DFT results

Q: What does HSE06 give for the Mg$_\text{In}$ defect in c-indium(III) oxide (at the 24d position, 6 × O at ⟨d⟩ = 2.19 Å) (remark: a further charge may be stable; not checked against measurements)?
A: The lowest stable charge is -1 e.

Q: What does r2SCAN give for a Ga atom (bonded to 5 O; 2.62 Å from the defect) at an O vacancy holding one H (charge -1; as H on metal; the missing O was bonded to 2 In and 1 Ga; nearest metals In at 1.9 Å, In at 1.9 Å, Ga at 1.9 Å, In at 3.3 Å and Ga at 3.5 Å) in amorphous In-Ga oxide (In:Ga = 1:2) (remark: not checked against measurements; a learned potential made the glass; metals trap two of the electrons, and in HSE06 such forms are almost never as stable as charge +1; without the cell's charged background, about 0.2 eV higher per unit of positive charge; with the core hole its sign may differ)?
A: The initial-state Ga 1s binding-energy shift (relative to its element's mean in the defect-free film) is 0.30 eV and the initial-state Ga 1s binding-energy shift (relative to the same atom without the defect) is 0.07 eV.